{"compound": "cubic BaSrCaFeO6", "space_group": "F-43m", "method": "r2SCAN+U", "principal EFG component Vzz at the Ba site [×10²¹ V/m²]": 0.00, "principal EFG component Vzz at the Sr site [×10²¹ V/m²]": 0.00, "principal EFG component Vzz at the Ca site [×10²¹ V/m²]": 0.00, "principal EFG component Vzz at the Fe site [×10²¹ V/m²]": 0.00, "principal EFG component Vzz at the O site [×10²¹ V/m²]": 6.20, "O quadrupolar asymmetry parameter ηQ": 0.28}
{"compound": "orthorhombic CaIrIn2Ga2", "space_group": "Pmma", "method": "r2SCAN", "principal EFG component Vzz at the Ca site [×10²¹ V/m²]": 1.97, "Ca quadrupolar asymmetry parameter ηQ": 0.89, "absolute value of eQV_zz/h at the calcium nucleus [MHz]": 1.94, "position of the highest-frequency peak in the calcium NQR spectrum [MHz]": 0.381, "principal EFG component Vzz at the In site [×10²¹ V/m²]": 8.02, "In quadrupolar asymmetry parameter ηQ": 0.02}
{"compound": "monoclinic Co3OF5", "space_group": "P2_1", "method": "r2SCAN+U", "principal EFG component Vzz at the O site [×10²¹ V/m²]": -3.46, "O quadrupolar asymmetry parameter ηQ": 0.27, "absolute value of eQV_zz/h at the oxygen nucleus [MHz]": 2.14, "position of the highest-frequency peak in the oxygen NQR spectrum [MHz]": 0.634}
{"compound": "monoclinic VRh2Pt4", "space_group": "C2/m", "method": "r2SCAN", "principal EFG component Vzz at the V site [×10²¹ V/m²]": 0.64, "V quadrupolar asymmetry parameter ηQ": 0.44, "absolute value of eQV_zz/h at the vanadium nucleus [MHz]": 0.811, "position of the highest-frequency peak in the vanadium NQR spectrum [MHz]": 0.170, "principal EFG component Vzz at the Rh site [×10²¹ V/m²]": -1.77, "Rh quadrupolar asymmetry parameter ηQ": 0.39}
{"compound": "tetragonal Tl2MnSnSe4", "space_group": "I-42m", "method": "r2SCAN+rVV10", "principal EFG component Vzz at the Tl site [×10²¹ V/m²]": 2.81, "Tl quadrupolar asymmetry parameter ηQ": 1, "principal EFG component Vzz at the Mn site [×10²¹ V/m²]": -1.89, "Mn quadrupolar asymmetry parameter ηQ": 0.00, "absolute value of eQV_zz/h at the manganese nucleus [MHz]": 15.1, "position of the highest-frequency peak in the manganese NQR spectrum [MHz]": 4.53}
{"compound": "monoclinic TlThF5", "space_group": "P2_1/c", "method": "r2SCAN", "principal EFG component Vzz at the Tl site [×10²¹ V/m²]": 6.59, "Tl quadrupolar asymmetry parameter ηQ": 0.45, "principal EFG component Vzz at the Th site [×10²¹ V/m²]": -17.7, "Th quadrupolar asymmetry parameter ηQ": 0.43, "absolute value of eQV_zz/h at the thorium nucleus [MHz]": 1328, "position of the highest-frequency peak in the thorium NQR spectrum [MHz]": 386}
{"compound": "monoclinic NaLi3Th2Se6", "space_group": "C2/m", "method": "r2SCAN", "principal EFG component Vzz at the Na site [×10²¹ V/m²]": 0.21, "Na quadrupolar asymmetry parameter ηQ": 0.11, "absolute value of eQV_zz/h at the sodium nucleus [MHz]": 0.533, "position of the highest-frequency peak in the sodium NQR spectrum [MHz]": 0.267, "principal EFG component Vzz at the Th site [×10²¹ V/m²]": 9.63, "Th quadrupolar asymmetry parameter ηQ": 0.44}
{"compound": "tetragonal BaPdSnSi2", "space_group": "I4mm", "method": "r2SCAN", "principal EFG component Vzz at the Ba site [×10²¹ V/m²]": 0.99, "Ba quadrupolar asymmetry parameter ηQ": 0.00, "absolute value of eQV_zz/h at the barium nucleus [MHz]": 5.63, "position of the highest-frequency peak in the barium NQR spectrum [MHz]": 2.81, "principal EFG component Vzz at the Pd site [×10²¹ V/m²]": 1.10, "Pd quadrupolar asymmetry parameter ηQ": 0.00}
{"compound": "tetragonal Au8In", "space_group": "I4/mmm", "method": "r2SCAN", "principal EFG component Vzz at the In site [×10²¹ V/m²]": 0.65, "In quadrupolar asymmetry parameter ηQ": 0.27, "absolute value of eQV_zz/h at the indium nucleus [MHz]": 12.2, "position of the highest-frequency peak in the indium NQR spectrum [MHz]": 2.02}
{"compound": "CsK2BP2", "space_group": "C2/c", "method": "r2SCAN+rVV10", "principal EFG component Vzz at the Cs site [×10²¹ V/m²]": 6.29, "Cs quadrupolar asymmetry parameter ηQ": 0.83, "absolute value of eQV_zz/h at the cesium nucleus [MHz]": 0.522, "position of the highest-frequency peak in the cesium NQR spectrum [MHz]": 0.104, "principal EFG component Vzz at the K site [×10²¹ V/m²]": -1.85, "K quadrupolar asymmetry parameter ηQ": 0.80}
{"compound": "trigonal LiTlMnCl6", "space_group": "P312", "method": "r2SCAN+U+rVV10", "principal EFG component Vzz at the Mn site [×10²¹ V/m²]": -0.145, "Mn quadrupolar asymmetry parameter ηQ": 0.00, "absolute value of eQV_zz/h at the manganese nucleus [MHz]": 1.16, "position of the highest-frequency peak in the manganese NQR spectrum [MHz]": 0.347, "principal EFG component Vzz at the Cl site [×10²¹ V/m²]": 15.5, "Cl quadrupolar asymmetry parameter ηQ": 0.51}
{"compound": "orthorhombic SrCaZnSi3", "space_group": "Fmmm", "method": "r2SCAN", "principal EFG component Vzz at the Sr site [×10²¹ V/m²]": 0.92, "Sr quadrupolar asymmetry parameter ηQ": 0.81, "absolute value of eQV_zz/h at the strontium nucleus [MHz]": 6.80, "position of the highest-frequency peak in the strontium NQR spectrum [MHz]": 1.07, "principal EFG component Vzz at the Ca site [×10²¹ V/m²]": -0.71, "Ca quadrupolar asymmetry parameter ηQ": 0.15}
{"compound": "CsK2Au3P2", "space_group": "R-3m", "method": "r2SCAN+rVV10", "principal EFG component Vzz at the Cs site [×10²¹ V/m²]": -7.74, "Cs quadrupolar asymmetry parameter ηQ": 0.00, "absolute value of eQV_zz/h at the cesium nucleus [MHz]": 0.642, "position of the highest-frequency peak in the cesium NQR spectrum [MHz]": 0.137, "principal EFG component Vzz at the K site [×10²¹ V/m²]": 0.23, "K quadrupolar asymmetry parameter ηQ": 0.00}
{"compound": "monoclinic AuIn6Bi2", "space_group": "P2/m", "method": "r2SCAN+rVV10", "principal EFG component Vzz at the Bi site [×10²¹ V/m²]": 17.9, "Bi quadrupolar asymmetry parameter ηQ": 0.08, "absolute value of eQV_zz/h at the bismuth nucleus [MHz]": 182, "position of the highest-frequency peak in the bismuth NQR spectrum [MHz]": 30.4}
{"compound": "rhombohedral ordered CdSe0.25S0.75", "space_group": "R3m", "method": "r2SCAN+rVV10", "principal EFG component Vzz at the Se site [×10²¹ V/m²]": 3.94, "Se quadrupolar asymmetry parameter ηQ": 0.00}
{"compound": "rhombohedral NaScNb(PO4)3", "space_group": "R3c", "method": "r2SCAN", "principal EFG component Vzz at the P site [×10²¹ V/m²]": -3.79, "P quadrupolar asymmetry parameter ηQ": 0.67}
{"compound": "tetragonal La4Bi2O", "space_group": "I4/mmm", "method": "r2SCAN+rVV10", "principal EFG component Vzz at the Bi site [×10²¹ V/m²]": -5.51, "Bi quadrupolar asymmetry parameter ηQ": 0.00, "absolute value of eQV_zz/h at the bismuth nucleus [MHz]": 56.2, "position of the highest-frequency peak in the bismuth NQR spectrum [MHz]": 9.37, "principal EFG component Vzz at the O site [×10²¹ V/m²]": 6.16, "O quadrupolar asymmetry parameter ηQ": 0.00}
{"compound": "Zr2PTe2", "space_group": "R-3m", "method": "r2SCAN+rVV10", "principal EFG component Vzz at the Zr site [×10²¹ V/m²]": -2.70, "Zr quadrupolar asymmetry parameter ηQ": 0.00, "absolute value of eQV_zz/h at the zirconium nucleus [MHz]": 11.5, "position of the highest-frequency peak in the zirconium NQR spectrum [MHz]": 3.45, "principal EFG component Vzz at the P site [×10²¹ V/m²]": -0.69, "P quadrupolar asymmetry parameter ηQ": 0.00}
{"compound": "stannite Cu2MnSnS4", "space_group": "I-42m", "method": "r2SCAN", "principal EFG component Vzz at the Cu site [×10²¹ V/m²]": -0.71, "Cu quadrupolar asymmetry parameter ηQ": 0.03, "absolute value of eQV_zz/h at the copper nucleus [MHz]": 3.79, "position of the highest-frequency peak in the copper NQR spectrum [MHz]": 1.89, "principal EFG component Vzz at the Mn site [×10²¹ V/m²]": 0.88, "Mn quadrupolar asymmetry parameter ηQ": 0.02}
{"compound": "Na3Li3Cr2F12", "space_group": "Ia-3d", "method": "r2SCAN+U", "principal EFG component Vzz at the Na site [×10²¹ V/m²]": -0.35, "Na quadrupolar asymmetry parameter ηQ": 0.90, "absolute value of eQV_zz/h at the sodium nucleus [MHz]": 0.874, "position of the highest-frequency peak in the sodium NQR spectrum [MHz]": 0.492, "principal EFG component Vzz at the Li site [×10²¹ V/m²]": -0.02, "Li quadrupolar asymmetry parameter ηQ": 0.00}
{"compound": "trigonal LaGeI", "space_group": "P-3m1", "method": "r2SCAN+rVV10", "principal EFG component Vzz at the La site [×10²¹ V/m²]": -2.25, "La quadrupolar asymmetry parameter ηQ": 0.00, "absolute value of eQV_zz/h at the lanthanum nucleus [MHz]": 11.2, "position of the highest-frequency peak in the lanthanum NQR spectrum [MHz]": 2.40, "principal EFG component Vzz at the Ge site [×10²¹ V/m²]": -11.6, "Ge quadrupolar asymmetry parameter ηQ": 0.00}
{"compound": "Zr2NbGe2", "space_group": "P4/mbm", "method": "r2SCAN", "principal EFG component Vzz at the Zr site [×10²¹ V/m²]": -3.24, "Zr quadrupolar asymmetry parameter ηQ": 0.74, "absolute value of eQV_zz/h at the zirconium nucleus [MHz]": 13.8, "position of the highest-frequency peak in the zirconium NQR spectrum [MHz]": 3.81, "principal EFG component Vzz at the Nb site [×10²¹ V/m²]": 0.67, "Nb quadrupolar asymmetry parameter ηQ": 0.00}
{"compound": "CuNiTeO6", "space_group": "P42nm", "method": "r2SCAN+U", "principal EFG component Vzz at the Cu site [×10²¹ V/m²]": 3.26, "Cu quadrupolar asymmetry parameter ηQ": 0.08, "absolute value of eQV_zz/h at the copper nucleus [MHz]": 17.3, "position of the highest-frequency peak in the copper NQR spectrum [MHz]": 8.68, "principal EFG component Vzz at the Ni site [×10²¹ V/m²]": -5.39, "Ni quadrupolar asymmetry parameter ηQ": 0.06}
{"compound": "rhombohedral La4Ag2InAl", "space_group": "R-3m", "method": "r2SCAN", "principal EFG component Vzz at the Al site [×10²¹ V/m²]": -0.05, "Al quadrupolar asymmetry parameter ηQ": 0.00, "absolute value of eQV_zz/h at the aluminum nucleus [MHz]": 0.163, "position of the highest-frequency peak in the aluminum NQR spectrum [MHz]": 0.049}